Relaxed structures from a DFT study of these cases:
- a 2-atom Mg cluster on bare TiC(100)
- a single Mg adatom on bare TiC(100)
- a 3-atom Mg cluster on bare TiC(100)
- a 4-atom Mg cluster on bare TiC(100)
- a 5-atom Mg cluster on bare TiC(100)
- a 6-atom Mg cluster on bare TiC(100)

They can include metastable forms and reference structures, such as a clean host or a free molecule. Learned potentials proposed many of the starting structures, and made any amorphous part.

A slab (C52MgTi52, net moment 1 μB), relaxed in r2SCAN+rVV10 with the first 52 atoms held:
105
Lattice="11.0156 0 0 0 11.0156 0 0 0 25" pbc="T T F"
C 0 0 2
Ti 2.118 0.424 2
C 4.237 0.847 2
Ti 6.355 1.271 2
C 8.474 1.695 2
Ti 10.592 2.118 2
C 1.695 2.542 2
Ti 3.813 2.966 2
C 5.932 3.389 2
Ti 8.05 3.813 2
C 10.168 4.237 2
Ti 1.271 4.66 2
C 3.389 5.084 2
Ti 5.508 5.508 2
C 7.626 5.932 2
Ti 9.745 6.355 2
C 0.847 6.779 2
Ti 2.966 7.202 2
C 5.084 7.626 2
Ti 7.202 8.05 2
C 9.321 8.474 2
Ti 0.424 8.897 2
C 2.542 9.321 2
Ti 4.66 9.745 2
C 6.779 10.168 2
Ti 8.897 10.592 2
Ti 0 0 4.16
C 2.118 0.424 4.16
Ti 4.237 0.847 4.16
C 6.355 1.271 4.16
Ti 8.474 1.695 4.16
C 10.592 2.118 4.16
Ti 1.695 2.542 4.16
C 3.813 2.966 4.16
Ti 5.932 3.389 4.16
C 8.05 3.813 4.16
Ti 10.168 4.237 4.16
C 1.271 4.66 4.16
Ti 3.389 5.084 4.16
C 5.508 5.508 4.16
Ti 7.626 5.932 4.16
C 9.745 6.355 4.16
Ti 0.847 6.779 4.16
C 2.966 7.202 4.16
Ti 5.084 7.626 4.16
C 7.202 8.05 4.16
Ti 9.321 8.474 4.16
C 0.424 8.897 4.16
Ti 2.542 9.321 4.16
C 4.66 9.745 4.16
Ti 6.779 10.168 4.16
C 8.897 10.592 4.16
C 0.001 0 6.32
Ti 2.119 0.422 6.297
C 4.237 0.847 6.32
Ti 6.354 1.268 6.297
C 8.473 1.699 6.327
Ti 10.595 2.117 6.297
C 1.696 2.542 6.321
Ti 3.808 2.964 6.294
C 5.936 3.39 6.327
Ti 8.05 3.813 6.284
C 10.164 4.236 6.327
Ti 1.276 4.662 6.294
C 3.388 5.084 6.321
Ti 5.505 5.509 6.297
C 7.627 5.927 6.327
Ti 9.746 6.358 6.297
C 0.847 6.779 6.32
Ti 2.965 7.204 6.297
C 5.084 7.626 6.32
Ti 7.201 8.055 6.294
C 9.321 8.475 6.321
Ti 0.425 8.898 6.297
C 2.542 9.321 6.319
Ti 4.659 9.744 6.297
C 6.779 10.167 6.321
Ti 8.899 10.587 6.294
Ti 4.233 0.843 8.398
Ti 8.479 1.669 8.387
Ti 1.698 2.54 8.399
Ti 5.906 3.384 8.387
Ti 10.194 4.242 8.387
Ti 3.386 5.086 8.399
Ti 7.621 5.957 8.387
Ti 0.851 6.783 8.398
Ti 5.08 7.63 8.398
Ti 9.323 8.477 8.399
Ti 2.542 9.321 8.399
Ti 6.777 10.165 8.399
Ti 0.004 11.012 8.398
C 2.119 0.422 8.502
C 6.35 1.264 8.505
C 10.598 2.113 8.504
C 3.812 2.965 8.501
C 1.272 4.661 8.501
C 5.501 5.513 8.505
C 9.75 6.362 8.504
C 2.965 7.204 8.502
C 7.202 8.051 8.501
C 0.425 8.898 8.502
C 4.659 9.744 8.502
C 8.898 10.591 8.501
C 8.05 3.813 8.59
Mg 8.046 3.81 10.734

A slab (C52MgTi52, net moment 1 μB), relaxed in RPBE with the first 52 atoms held:
105
Lattice="11.0156 0 0 0 11.0156 0 0 0 25" pbc="T T F"
C 0 0 2
Ti 2.118 0.424 2
C 4.237 0.847 2
Ti 6.355 1.271 2
C 8.474 1.695 2
Ti 10.592 2.118 2
C 1.695 2.542 2
Ti 3.813 2.966 2
C 5.932 3.389 2
Ti 8.05 3.813 2
C 10.168 4.237 2
Ti 1.271 4.66 2
C 3.389 5.084 2
Ti 5.508 5.508 2
C 7.626 5.932 2
Ti 9.745 6.355 2
C 0.847 6.779 2
Ti 2.966 7.202 2
C 5.084 7.626 2
Ti 7.202 8.05 2
C 9.321 8.474 2
Ti 0.424 8.897 2
C 2.542 9.321 2
Ti 4.66 9.745 2
C 6.779 10.168 2
Ti 8.897 10.592 2
Ti 0 0 4.16
C 2.118 0.424 4.16
Ti 4.237 0.847 4.16
C 6.355 1.271 4.16
Ti 8.474 1.695 4.16
C 10.592 2.118 4.16
Ti 1.695 2.542 4.16
C 3.813 2.966 4.16
Ti 5.932 3.389 4.16
C 8.05 3.813 4.16
Ti 10.168 4.237 4.16
C 1.271 4.66 4.16
Ti 3.389 5.084 4.16
C 5.508 5.508 4.16
Ti 7.626 5.932 4.16
C 9.745 6.355 4.16
Ti 0.847 6.779 4.16
C 2.966 7.202 4.16
Ti 5.084 7.626 4.16
C 7.202 8.05 4.16
Ti 9.321 8.474 4.16
C 0.424 8.897 4.16
Ti 2.542 9.321 4.16
C 4.66 9.745 4.16
Ti 6.779 10.168 4.16
C 8.897 10.592 4.16
C 0.001 0 6.348
Ti 2.119 0.422 6.322
C 4.237 0.847 6.348
Ti 6.354 1.269 6.323
Ti 10.594 2.117 6.323
C 1.696 2.542 6.349
Ti 3.809 2.964 6.32
Ti 8.05 3.813 6.307
Ti 1.275 4.662 6.32
C 3.388 5.084 6.349
Ti 5.505 5.509 6.323
Ti 9.746 6.358 6.323
C 0.847 6.779 6.348
Ti 2.966 7.204 6.322
C 5.083 7.626 6.348
Ti 7.201 8.054 6.321
C 9.321 8.475 6.349
Ti 0.425 8.898 6.322
C 2.542 9.321 6.347
Ti 4.659 9.744 6.322
C 6.779 10.167 6.349
Ti 8.899 10.588 6.321
C 8.473 1.699 6.359
C 5.936 3.39 6.359
C 10.164 4.236 6.359
C 7.627 5.927 6.359
Ti 8.478 1.671 8.446
Ti 5.907 3.385 8.446
Ti 10.192 4.242 8.446
Ti 7.621 5.955 8.446
Ti 4.233 0.844 8.451
Ti 1.698 2.54 8.452
Ti 3.386 5.086 8.452
Ti 0.851 6.783 8.451
Ti 5.08 7.63 8.451
Ti 9.323 8.477 8.452
Ti 2.542 9.321 8.452
Ti 6.777 10.165 8.452
Ti 0.004 11.012 8.451
C 2.119 0.422 8.576
C 6.349 1.262 8.579
C 10.601 2.112 8.579
C 3.812 2.965 8.575
C 1.272 4.661 8.575
C 5.499 5.514 8.579
C 9.751 6.364 8.579
C 2.965 7.204 8.576
C 7.202 8.051 8.575
C 0.426 8.898 8.576
C 4.658 9.743 8.576
C 8.898 10.591 8.575
C 8.05 3.813 8.669
Mg 8.049 3.811 10.859

A slab (C52MgTi52, net moment 1 μB), relaxed in PBEsol with the first 52 atoms held:
105
Lattice="11.0156 0 0 0 11.0156 0 0 0 25" pbc="T T F"
C 0 0 2
Ti 2.118 0.424 2
C 4.237 0.847 2
Ti 6.355 1.271 2
C 8.474 1.695 2
Ti 10.592 2.118 2
C 1.695 2.542 2
Ti 3.813 2.966 2
C 5.932 3.389 2
Ti 8.05 3.813 2
C 10.168 4.237 2
Ti 1.271 4.66 2
C 3.389 5.084 2
Ti 5.508 5.508 2
C 7.626 5.932 2
Ti 9.745 6.355 2
C 0.847 6.779 2
Ti 2.966 7.202 2
C 5.084 7.626 2
Ti 7.202 8.05 2
C 9.321 8.474 2
Ti 0.424 8.897 2
C 2.542 9.321 2
Ti 4.66 9.745 2
C 6.779 10.168 2
Ti 8.897 10.592 2
Ti 0 0 4.16
C 2.118 0.424 4.16
Ti 4.237 0.847 4.16
C 6.355 1.271 4.16
Ti 8.474 1.695 4.16
C 10.592 2.118 4.16
Ti 1.695 2.542 4.16
C 3.813 2.966 4.16
Ti 5.932 3.389 4.16
C 8.05 3.813 4.16
Ti 10.168 4.237 4.16
C 1.271 4.66 4.16
Ti 3.389 5.084 4.16
C 5.508 5.508 4.16
Ti 7.626 5.932 4.16
C 9.745 6.355 4.16
Ti 0.847 6.779 4.16
C 2.966 7.202 4.16
Ti 5.084 7.626 4.16
C 7.202 8.05 4.16
Ti 9.321 8.474 4.16
C 0.424 8.897 4.16
Ti 2.542 9.321 4.16
C 4.66 9.745 4.16
Ti 6.779 10.168 4.16
C 8.897 10.592 4.16
C 0.001 0 6.295
Ti 2.119 0.422 6.274
C 4.237 0.847 6.295
Ti 6.354 1.268 6.275
C 8.473 1.698 6.301
Ti 10.595 2.117 6.275
C 1.695 2.542 6.296
Ti 3.808 2.964 6.272
C 5.934 3.39 6.301
Ti 8.05 3.813 6.262
C 10.165 4.236 6.301
Ti 1.276 4.662 6.272
C 3.389 5.084 6.296
Ti 5.505 5.509 6.275
C 7.627 5.929 6.301
Ti 9.746 6.358 6.275
C 0.847 6.779 6.295
Ti 2.965 7.204 6.274
C 5.083 7.626 6.295
Ti 7.201 8.055 6.272
C 9.321 8.474 6.296
Ti 0.425 8.898 6.274
C 2.542 9.321 6.293
Ti 4.659 9.744 6.274
C 6.779 10.168 6.296
Ti 8.899 10.587 6.272
Ti 8.479 1.67 8.345
Ti 5.907 3.384 8.345
Ti 10.193 4.242 8.345
Ti 7.621 5.956 8.345
Ti 4.233 0.844 8.354
Ti 1.698 2.54 8.355
Ti 3.386 5.086 8.355
Ti 0.851 6.783 8.354
Ti 5.08 7.63 8.354
Ti 9.323 8.477 8.355
Ti 2.542 9.321 8.354
Ti 6.777 10.165 8.355
Ti 0.004 11.012 8.354
C 2.119 0.422 8.465
C 6.35 1.264 8.47
C 10.599 2.113 8.47
C 3.811 2.965 8.463
C 8.05 3.813 8.523
C 1.273 4.661 8.463
C 5.501 5.513 8.469
C 9.75 6.362 8.469
C 2.965 7.204 8.465
C 7.202 8.052 8.463
C 0.426 8.898 8.465
C 4.659 9.744 8.465
C 8.898 10.59 8.463
Mg 8.048 3.812 10.665

A slab (C52Mg2Ti52), relaxed in r2SCAN+rVV10 with the first 52 atoms held:
106
Lattice="11.0156 0 0 0 11.0156 0 0 0 25" pbc="T T F"
C 0 0 2
Ti 2.118 0.424 2
C 4.237 0.847 2
Ti 6.355 1.271 2
C 8.474 1.695 2
Ti 10.592 2.118 2
C 1.695 2.542 2
Ti 3.813 2.966 2
C 5.932 3.389 2
Ti 8.05 3.813 2
C 10.168 4.237 2
Ti 1.271 4.66 2
C 3.389 5.084 2
Ti 5.508 5.508 2
C 7.626 5.932 2
Ti 9.745 6.355 2
C 0.847 6.779 2
Ti 2.966 7.202 2
C 5.084 7.626 2
Ti 7.202 8.05 2
C 9.321 8.474 2
Ti 0.424 8.897 2
C 2.542 9.321 2
Ti 4.66 9.745 2
C 6.779 10.168 2
Ti 8.897 10.592 2
Ti 0 0 4.16
C 2.118 0.424 4.16
Ti 4.237 0.847 4.16
C 6.355 1.271 4.16
Ti 8.474 1.695 4.16
C 10.592 2.118 4.16
Ti 1.695 2.542 4.16
C 3.813 2.966 4.16
Ti 5.932 3.389 4.16
C 8.05 3.813 4.16
Ti 10.168 4.237 4.16
C 1.271 4.66 4.16
Ti 3.389 5.084 4.16
C 5.508 5.508 4.16
Ti 7.626 5.932 4.16
C 9.745 6.355 4.16
Ti 0.847 6.779 4.16
C 2.966 7.202 4.16
Ti 5.084 7.626 4.16
C 7.202 8.05 4.16
Ti 9.321 8.474 4.16
C 0.424 8.897 4.16
Ti 2.542 9.321 4.16
C 4.66 9.745 4.16
Ti 6.779 10.168 4.16
C 8.897 10.592 4.16
C 0.001 0.002 6.321
Ti 2.12 0.423 6.295
C 4.237 0.846 6.32
Ti 6.351 1.266 6.292
C 8.472 1.697 6.326
Ti 10.597 2.113 6.294
C 1.696 2.542 6.323
Ti 3.808 2.962 6.292
C 5.935 3.388 6.326
Ti 8.048 3.811 6.29
C 10.166 4.239 6.339
Ti 1.279 4.66 6.294
C 3.389 5.084 6.322
Ti 5.5 5.508 6.294
C 7.629 5.93 6.339
Ti 9.746 6.358 6.29
C 0.844 6.78 6.326
Ti 2.971 7.206 6.292
C 5.082 7.627 6.323
Ti 7.198 8.056 6.294
C 9.323 8.472 6.326
Ti 0.428 8.902 6.292
C 2.542 9.322 6.32
Ti 4.658 9.745 6.295
C 6.778 10.167 6.321
Ti 8.897 10.592 6.289
Ti 0.006 0.001 8.397
Ti 4.234 0.842 8.397
Ti 8.472 1.666 8.384
Ti 1.704 2.535 8.399
Ti 5.903 3.377 8.382
Ti 10.207 4.211 8.387
Ti 3.389 5.084 8.398
Ti 7.588 5.957 8.387
Ti 0.876 6.791 8.382
Ti 5.075 7.634 8.399
Ti 9.322 8.502 8.384
Ti 2.545 9.326 8.397
Ti 6.773 10.168 8.397
C 2.121 0.424 8.504
C 6.347 1.259 8.507
C 10.597 2.114 8.506
C 3.813 2.963 8.503
C 1.278 4.658 8.507
C 5.501 5.51 8.507
C 2.966 7.205 8.503
C 7.197 8.055 8.507
C 0.432 8.909 8.507
C 4.658 9.744 8.504
C 8.897 10.592 8.502
C 8.03 3.783 8.582
C 9.765 6.385 8.582
Mg 8.11 3.922 10.705
Mg 9.674 6.253 10.705

A slab (C52Mg2Ti52), relaxed in r2SCAN+rVV10 with the first 52 atoms held:
106
Lattice="11.0156 0 0 0 11.0156 0 0 0 25" pbc="T T F"
C 0 0 2
Ti 2.118 0.424 2
C 4.237 0.847 2
Ti 6.355 1.271 2
C 8.474 1.695 2
Ti 10.592 2.118 2
C 1.695 2.542 2
Ti 3.813 2.966 2
C 5.932 3.389 2
Ti 8.05 3.813 2
C 10.168 4.237 2
Ti 1.271 4.66 2
C 3.389 5.084 2
Ti 5.508 5.508 2
C 7.626 5.932 2
Ti 9.745 6.355 2
C 0.847 6.779 2
Ti 2.966 7.202 2
C 5.084 7.626 2
Ti 7.202 8.05 2
C 9.321 8.474 2
Ti 0.424 8.897 2
C 2.542 9.321 2
Ti 4.66 9.745 2
C 6.779 10.168 2
Ti 8.897 10.592 2
Ti 0 0 4.16
C 2.118 0.424 4.16
Ti 4.237 0.847 4.16
C 6.355 1.271 4.16
Ti 8.474 1.695 4.16
C 10.592 2.118 4.16
Ti 1.695 2.542 4.16
C 3.813 2.966 4.16
Ti 5.932 3.389 4.16
C 8.05 3.813 4.16
Ti 10.168 4.237 4.16
C 1.271 4.66 4.16
Ti 3.389 5.084 4.16
C 5.508 5.508 4.16
Ti 7.626 5.932 4.16
C 9.745 6.355 4.16
Ti 0.847 6.779 4.16
C 2.966 7.202 4.16
Ti 5.084 7.626 4.16
C 7.202 8.05 4.16
Ti 9.321 8.474 4.16
C 0.424 8.897 4.16
Ti 2.542 9.321 4.16
C 4.66 9.745 4.16
Ti 6.779 10.168 4.16
C 8.897 10.592 4.16
C 0 0.003 6.32
Ti 2.118 0.424 6.295
C 4.236 0.845 6.32
Ti 6.355 1.264 6.293
C 8.474 1.693 6.321
Ti 10.596 2.111 6.293
C 1.696 2.542 6.321
Ti 3.811 2.963 6.297
C 5.928 3.394 6.329
Ti 8.051 3.807 6.293
C 10.171 4.243 6.33
Ti 1.272 4.66 6.298
C 3.395 5.086 6.334
Ti 5.497 5.505 6.279
C 7.626 5.932 6.317
Ti 9.756 6.358 6.279
C 0.841 6.777 6.334
Ti 2.965 7.203 6.298
C 5.082 7.62 6.33
Ti 7.201 8.056 6.293
C 9.324 8.469 6.329
Ti 0.426 8.9 6.298
C 2.541 9.321 6.321
Ti 4.657 9.752 6.293
C 6.778 10.17 6.321
Ti 8.898 10.6 6.293
Ti 7.626 5.931 8.335
Ti 0.004 0.003 8.399
Ti 4.233 0.844 8.399
Ti 8.475 1.69 8.396
Ti 1.698 2.536 8.396
Ti 5.928 3.356 8.384
Ti 10.183 4.207 8.387
Ti 3.374 5.078 8.41
Ti 0.862 6.785 8.41
Ti 5.069 7.656 8.387
Ti 9.325 8.507 8.384
Ti 2.539 9.327 8.396
Ti 6.778 10.172 8.396
C 2.118 0.424 8.504
C 6.353 1.271 8.504
C 10.593 2.119 8.503
C 3.809 2.954 8.503
C 8.053 3.799 8.505
C 1.281 4.653 8.508
C 2.955 7.21 8.508
C 7.199 8.065 8.505
C 0.427 8.909 8.503
C 4.659 9.743 8.503
C 8.9 10.592 8.504
C 5.494 5.504 8.626
C 9.759 6.359 8.626
Mg 6.182 5.636 10.681
Mg 9.07 6.227 10.681

A slab (C52Mg2Ti52), relaxed in r2SCAN+rVV10 with the first 52 atoms held:
106
Lattice="11.0156 0 0 0 11.0156 0 0 0 25" pbc="T T F"
C 0 0 2
Ti 2.118 0.424 2
C 4.237 0.847 2
Ti 6.355 1.271 2
C 8.474 1.695 2
Ti 10.592 2.118 2
C 1.695 2.542 2
Ti 3.813 2.966 2
C 5.932 3.389 2
Ti 8.05 3.813 2
C 10.168 4.237 2
Ti 1.271 4.66 2
C 3.389 5.084 2
Ti 5.508 5.508 2
C 7.626 5.932 2
Ti 9.745 6.355 2
C 0.847 6.779 2
Ti 2.966 7.202 2
C 5.084 7.626 2
Ti 7.202 8.05 2
C 9.321 8.474 2
Ti 0.424 8.897 2
C 2.542 9.321 2
Ti 4.66 9.745 2
C 6.779 10.168 2
Ti 8.897 10.592 2
Ti 0 0 4.16
C 2.118 0.424 4.16
Ti 4.237 0.847 4.16
C 6.355 1.271 4.16
Ti 8.474 1.695 4.16
C 10.592 2.118 4.16
Ti 1.695 2.542 4.16
C 3.813 2.966 4.16
Ti 5.932 3.389 4.16
C 8.05 3.813 4.16
Ti 10.168 4.237 4.16
C 1.271 4.66 4.16
Ti 3.389 5.084 4.16
C 5.508 5.508 4.16
Ti 7.626 5.932 4.16
C 9.745 6.355 4.16
Ti 0.847 6.779 4.16
C 2.966 7.202 4.16
Ti 5.084 7.626 4.16
C 7.202 8.05 4.16
Ti 9.321 8.474 4.16
C 0.424 8.897 4.16
Ti 2.542 9.321 4.16
C 4.66 9.745 4.16
Ti 6.779 10.168 4.16
C 8.897 10.592 4.16
C 0 0 6.321
Ti 2.111 0.424 6.294
C 4.24 0.845 6.339
Ti 6.357 1.273 6.289
C 8.471 1.696 6.325
Ti 10.597 2.122 6.292
C 1.693 2.542 6.322
Ti 3.808 2.971 6.294
C 5.933 3.388 6.326
Ti 8.054 3.817 6.292
C 10.169 4.238 6.319
Ti 1.269 4.661 6.295
C 3.389 5.083 6.321
Ti 5.508 5.508 6.289
C 7.626 5.933 6.321
Ti 9.746 6.355 6.295
C 0.847 6.778 6.319
Ti 2.962 7.198 6.292
C 5.082 7.628 6.326
Ti 7.207 8.044 6.293
C 9.322 8.473 6.322
Ti 0.418 8.894 6.292
C 2.545 9.319 6.325
Ti 4.659 9.742 6.288
C 6.776 10.17 6.34
Ti 8.904 10.591 6.294
Ti 0 0 8.397
Ti 4.199 0.873 8.388
Ti 8.502 1.707 8.381
Ti 1.686 2.549 8.398
Ti 5.933 3.418 8.384
Ti 10.172 4.242 8.396
Ti 3.384 5.083 8.396
Ti 7.632 5.932 8.396
Ti 0.844 6.774 8.397
Ti 5.082 7.597 8.383
Ti 9.33 8.466 8.398
Ti 2.514 9.309 8.381
Ti 6.817 10.143 8.388
C 2.111 0.425 8.506
C 10.592 2.12 8.501
C 3.807 2.97 8.506
C 8.058 3.826 8.505
C 1.269 4.66 8.502
C 5.508 5.508 8.5
C 9.747 6.356 8.503
C 2.958 7.19 8.505
C 7.207 8.045 8.506
C 0.423 8.895 8.501
C 8.905 10.59 8.506
C 6.375 1.302 8.582
C 4.639 9.715 8.578
Mg 6.292 1.16 10.707
Mg 4.735 9.841 10.699

A slab (C52Mg2Ti52), relaxed in RPBE with the first 52 atoms held:
106
Lattice="11.0156 0 0 0 11.0156 0 0 0 25" pbc="T T F"
C 0 0 2
Ti 2.118 0.424 2
C 4.237 0.847 2
Ti 6.355 1.271 2
C 8.474 1.695 2
Ti 10.592 2.118 2
C 1.695 2.542 2
Ti 3.813 2.966 2
C 5.932 3.389 2
Ti 8.05 3.813 2
C 10.168 4.237 2
Ti 1.271 4.66 2
C 3.389 5.084 2
Ti 5.508 5.508 2
C 7.626 5.932 2
Ti 9.745 6.355 2
C 0.847 6.779 2
Ti 2.966 7.202 2
C 5.084 7.626 2
Ti 7.202 8.05 2
C 9.321 8.474 2
Ti 0.424 8.897 2
C 2.542 9.321 2
Ti 4.66 9.745 2
C 6.779 10.168 2
Ti 8.897 10.592 2
Ti 0 0 4.16
C 2.118 0.424 4.16
Ti 4.237 0.847 4.16
C 6.355 1.271 4.16
Ti 8.474 1.695 4.16
C 10.592 2.118 4.16
Ti 1.695 2.542 4.16
C 3.813 2.966 4.16
Ti 5.932 3.389 4.16
C 8.05 3.813 4.16
Ti 10.168 4.237 4.16
C 1.271 4.66 4.16
Ti 3.389 5.084 4.16
C 5.508 5.508 4.16
Ti 7.626 5.932 4.16
C 9.745 6.355 4.16
Ti 0.847 6.779 4.16
C 2.966 7.202 4.16
Ti 5.084 7.626 4.16
C 7.202 8.05 4.16
Ti 9.321 8.474 4.16
C 0.424 8.897 4.16
Ti 2.542 9.321 4.16
C 4.66 9.745 4.16
Ti 6.779 10.168 4.16
C 8.897 10.592 4.16
C 0 0.002 6.348
Ti 2.12 0.423 6.32
C 4.236 0.847 6.346
Ti 6.352 1.268 6.319
Ti 10.596 2.114 6.32
C 1.697 2.541 6.349
Ti 3.809 2.963 6.318
Ti 8.048 3.811 6.316
Ti 1.277 4.66 6.32
C 3.389 5.084 6.349
Ti 5.502 5.508 6.32
Ti 9.746 6.357 6.316
Ti 2.97 7.205 6.318
C 5.082 7.627 6.349
Ti 7.199 8.055 6.32
Ti 0.427 8.9 6.319
C 2.543 9.322 6.346
Ti 4.659 9.745 6.32
C 6.779 10.167 6.348
Ti 8.897 10.592 6.316
C 8.471 1.697 6.356
C 5.935 3.388 6.355
C 10.166 4.239 6.37
C 7.628 5.93 6.37
C 0.844 6.78 6.355
C 9.323 8.472 6.356
Ti 0.005 0 8.448
Ti 4.234 0.843 8.449
Ti 8.472 1.668 8.441
Ti 1.703 2.535 8.45
Ti 5.904 3.378 8.438
Ti 10.204 4.212 8.445
Ti 3.389 5.084 8.45
Ti 7.59 5.957 8.445
Ti 0.874 6.79 8.439
Ti 5.076 7.634 8.45
Ti 9.323 8.501 8.441
Ti 2.545 9.325 8.449
Ti 6.774 10.168 8.448
C 2.121 0.424 8.577
C 6.346 1.257 8.58
C 10.6 2.112 8.579
C 3.813 2.963 8.578
C 1.28 4.657 8.58
C 5.498 5.511 8.58
C 2.966 7.205 8.578
C 7.195 8.056 8.579
C 0.433 8.911 8.58
C 4.657 9.744 8.577
C 8.897 10.592 8.579
C 8.03 3.782 8.661
C 9.765 6.386 8.661
Mg 8.109 3.918 10.818
Mg 9.678 6.254 10.818

A slab (C52Mg2Ti52), relaxed in PBEsol with the first 52 atoms held:
106
Lattice="11.0156 0 0 0 11.0156 0 0 0 25" pbc="T T F"
C 0 0 2
Ti 2.118 0.424 2
C 4.237 0.847 2
Ti 6.355 1.271 2
C 8.474 1.695 2
Ti 10.592 2.118 2
C 1.695 2.542 2
Ti 3.813 2.966 2
C 5.932 3.389 2
Ti 8.05 3.813 2
C 10.168 4.237 2
Ti 1.271 4.66 2
C 3.389 5.084 2
Ti 5.508 5.508 2
C 7.626 5.932 2
Ti 9.745 6.355 2
C 0.847 6.779 2
Ti 2.966 7.202 2
C 5.084 7.626 2
Ti 7.202 8.05 2
C 9.321 8.474 2
Ti 0.424 8.897 2
C 2.542 9.321 2
Ti 4.66 9.745 2
C 6.779 10.168 2
Ti 8.897 10.592 2
Ti 0 0 4.16
C 2.118 0.424 4.16
Ti 4.237 0.847 4.16
C 6.355 1.271 4.16
Ti 8.474 1.695 4.16
C 10.592 2.118 4.16
Ti 1.695 2.542 4.16
C 3.813 2.966 4.16
Ti 5.932 3.389 4.16
C 8.05 3.813 4.16
Ti 10.168 4.237 4.16
C 1.271 4.66 4.16
Ti 3.389 5.084 4.16
C 5.508 5.508 4.16
Ti 7.626 5.932 4.16
C 9.745 6.355 4.16
Ti 0.847 6.779 4.16
C 2.966 7.202 4.16
Ti 5.084 7.626 4.16
C 7.202 8.05 4.16
Ti 9.321 8.474 4.16
C 0.424 8.897 4.16
Ti 2.542 9.321 4.16
C 4.66 9.745 4.16
Ti 6.779 10.168 4.16
C 8.897 10.592 4.16
C 0 0.001 6.296
Ti 2.12 0.423 6.273
C 4.236 0.847 6.294
Ti 6.351 1.267 6.271
C 8.472 1.696 6.3
Ti 10.596 2.112 6.272
C 1.696 2.541 6.297
Ti 3.808 2.962 6.27
C 5.933 3.388 6.299
Ti 8.048 3.811 6.271
C 10.167 4.237 6.312
Ti 1.278 4.659 6.272
C 3.389 5.084 6.296
Ti 5.501 5.509 6.272
C 7.627 5.931 6.312
Ti 9.746 6.357 6.27
C 0.846 6.781 6.299
Ti 2.971 7.206 6.27
C 5.082 7.627 6.297
Ti 7.198 8.056 6.272
C 9.323 8.473 6.3
Ti 0.428 8.901 6.271
C 2.542 9.322 6.294
Ti 4.659 9.745 6.273
C 6.779 10.167 6.296
Ti 8.897 10.592 6.268
Ti 8.472 1.668 8.342
Ti 5.904 3.378 8.34
Ti 10.204 4.212 8.346
Ti 7.59 5.956 8.346
Ti 0.875 6.79 8.34
Ti 9.323 8.5 8.342
Ti 0.005 0 8.353
Ti 4.233 0.843 8.353
Ti 1.703 2.535 8.354
Ti 3.389 5.084 8.354
Ti 5.076 7.634 8.354
Ti 2.546 9.325 8.353
Ti 6.774 10.168 8.353
C 2.121 0.424 8.466
C 6.346 1.258 8.47
C 10.598 2.112 8.469
C 3.812 2.963 8.465
C 8.029 3.781 8.523
C 1.28 4.658 8.47
C 5.499 5.51 8.47
C 9.766 6.387 8.523
C 2.967 7.205 8.465
C 7.196 8.056 8.47
C 0.432 8.91 8.47
C 4.658 9.745 8.466
C 8.897 10.592 8.464
Mg 8.112 3.925 10.649
Mg 9.674 6.249 10.649

A slab (C52Mg3Ti52), relaxed in r2SCAN+rVV10 with the first 52 atoms held:
107
Lattice="11.0156 0 0 0 11.0156 0 0 0 25" pbc="T T F"
C 0 0 2
Ti 2.118 0.424 2
C 4.237 0.847 2
Ti 6.355 1.271 2
C 8.474 1.695 2
Ti 10.592 2.118 2
C 1.695 2.542 2
Ti 3.813 2.966 2
C 5.932 3.389 2
Ti 8.05 3.813 2
C 10.168 4.237 2
Ti 1.271 4.66 2
C 3.389 5.084 2
Ti 5.508 5.508 2
C 7.626 5.932 2
Ti 9.745 6.355 2
C 0.847 6.779 2
Ti 2.966 7.202 2
C 5.084 7.626 2
Ti 7.202 8.05 2
C 9.321 8.474 2
Ti 0.424 8.897 2
C 2.542 9.321 2
Ti 4.66 9.745 2
C 6.779 10.168 2
Ti 8.897 10.592 2
Ti 0 0 4.16
C 2.118 0.424 4.16
Ti 4.237 0.847 4.16
C 6.355 1.271 4.16
Ti 8.474 1.695 4.16
C 10.592 2.118 4.16
Ti 1.695 2.542 4.16
C 3.813 2.966 4.16
Ti 5.932 3.389 4.16
C 8.05 3.813 4.16
Ti 10.168 4.237 4.16
C 1.271 4.66 4.16
Ti 3.389 5.084 4.16
C 5.508 5.508 4.16
Ti 7.626 5.932 4.16
C 9.745 6.355 4.16
Ti 0.847 6.779 4.16
C 2.966 7.202 4.16
Ti 5.084 7.626 4.16
C 7.202 8.05 4.16
Ti 9.321 8.474 4.16
C 0.424 8.897 4.16
Ti 2.542 9.321 4.16
C 4.66 9.745 4.16
Ti 6.779 10.168 4.16
C 8.897 10.592 4.16
C 0.001 0.005 6.335
Ti 2.118 0.424 6.306
C 4.236 0.843 6.335
Ti 6.353 1.273 6.291
C 8.473 1.697 6.322
Ti 10.589 2.122 6.29
C 1.69 2.541 6.335
Ti 3.815 2.971 6.294
C 5.929 3.389 6.322
Ti 8.045 3.817 6.29
C 10.166 4.237 6.321
Ti 1.271 4.665 6.294
C 3.389 5.083 6.323
Ti 5.509 5.504 6.292
C 7.626 5.932 6.319
Ti 9.743 6.359 6.292
C 0.848 6.78 6.323
Ti 2.966 7.197 6.294
C 5.086 7.626 6.321
Ti 7.207 8.046 6.291
C 9.324 8.474 6.322
Ti 0.422 8.892 6.295
C 2.546 9.322 6.335
Ti 4.663 9.741 6.29
C 6.78 10.166 6.322
Ti 8.899 10.59 6.291
Ti 4.256 0.867 8.396
Ti 8.45 1.7 8.379
Ti 1.706 2.571 8.394
Ti 5.931 3.395 8.4
Ti 10.155 4.261 8.379
Ti 3.392 5.087 8.4
Ti 7.626 5.931 8.396
Ti 0.845 6.776 8.4
Ti 5.098 7.602 8.379
Ti 9.321 8.467 8.4
Ti 2.531 9.292 8.394
Ti 6.802 10.163 8.379
Ti 10.996 10.996 8.396
C 6.358 1.273 8.503
C 3.812 2.967 8.511
C 8.039 3.821 8.504
C 1.269 4.668 8.507
C 5.508 5.506 8.502
C 9.744 6.357 8.502
C 2.968 7.195 8.507
C 7.214 8.042 8.504
C 0.425 8.896 8.511
C 8.894 10.59 8.503
C 2.119 0.424 8.563
C 10.553 2.146 8.557
C 4.699 9.717 8.557
Mg 10.749 2.011 10.707
Mg 4.496 9.842 10.707
Mg 2.113 0.415 10.816
